Calculated properties

crystal, symmetry, experiment, theory, static dielectric constant
Ca3N2, R-3c, -, r²SCAN, 15.5
K₃LiP₂O₇, C222₁, -, r²SCAN, 6.2
Ag₂Cu(NO₃)₄, P1̄, -, r2SCAN and HSE06, 6.9
Cu₂MgRh₄S₈, R3̄m, -, r²SCAN, 21.1
CaCoP₂O₇, P1̄, -, r2SCAN+U and HSE06, 8.7
Ba3HoRu2O9, P63/mmc, -, r2SCAN and HSE06, 23.9
SrCaSi2P4, I-4, -, r²SCAN, 18.1
delafossite CuFeO₂, R3̄m, -, r2SCAN+U and PBEsol+U, 17.6
Sr2MgSbAs, Cmc21, -, r2SCAN and r2SCAN+rVV10, 13.8
Sr₅CaAl₂O₈F₂, Fmm2, -, r²SCAN, 16.5
LaBiO₃, R3c, -, r²SCAN, 23.4
Y₂MgCoO₆, P2₁/c, -, r2SCAN+U and HSE06, 16.0
Cs₂UO₄, I4/mmm, -, r²SCAN, 12.0
Zn2(SeO3)F2, Pnma, -, r²SCAN, 9.1
MgCr2O4, Fd-3m, static permittivity = 10 (spinel), PBEsol+U, 9.3
Sr₂SnS₄, Ama2, -, r2SCAN and r2SCAN+rVV10, 10.7
K₄HgP₂, R3̄m, -, r2SCAN and r2SCAN+rVV10, 7.6
Tl2GeSe3, P-1, -, r2SCAN and r2SCAN+rVV10, 22.7
La₂CuMnO₆, C2/m, -, r2SCAN+U and HSE06, 23.9
perovskite SrBiO₃, -, -, r²SCAN, 30.5
1:2 ordered perovskite Ba₃ZnTa₂O₉, -, "static permittivity = 29 (perovskite, ceramic, microwave, 7 GHz)", r²SCAN, 35.3
Ba₂CdB₆O₁₂, R3̄, -, r²SCAN, 7.4
CoSn₂O₅, Cmcm, -, r2SCAN+U and PBEsol+U, 10.2
Sr₃SbAs, P2₁/c, -, r2SCAN and r2SCAN+rVV10, 15.5
Ca₂LaSbO₆, P2₁/c, -, r²SCAN, 31.9
BaTiOF₄, Pbcm, -, r²SCAN, 15.6
double perovskite Ba₂ScNbO₆, Fm3̄m, "Ba2ScNbO6 (phase not stated): static permittivity = 35.7 (ceramic, microwave)", r²SCAN, 47.8
SrAuO2, C2/m, -, r²SCAN, 13.8
Dy2Be2GeO7, P-421m, -, r²SCAN, 12.0
Fe₂GeO₄, I4₁/a, -, r2SCAN+U and PBEsol+U, 10.9
SrCaZnBi₂, Cmc2₁, -, r2SCAN and r2SCAN+rVV10, 21.3
Au2SeS, Cm, -, r2SCAN and r2SCAN+rVV10, 13.3